First-principles data

amorphous HfO2 with 6.7 OH per 100 Å² of surface, reaction Hf(NMe2)4 → HfC8H24N4(H)* (in which the surface's O-H bond parts, with what it took from the surface in brackets; Hf(NMe2)4 = tetrakis(dimethylamido)hafnium) at a full inhibitor layer of p-toluidine (bound by toluidine + OH* → C7H8N* + H2O; 4.2 per nm²), A = 1.19 nm², P = 10 Pa
functional: transition-state theory on HSE06-D3(BJ)//r²SCAN+rVV10
remark: not checked against measurements; a higher saddle may lie on the way; one patch of a glass that a learned potential made; with estimated vibrations
Arrhenius activation energy of the reaction from the adsorbed state (250 °C): 3.23 eV
log10 of the rate constant of the reaction from the adsorbed state in s⁻¹ (250 °C): -21.2
log10 of the forward rate per site in s⁻¹, ignoring the reverse reaction (250 °C): -30.5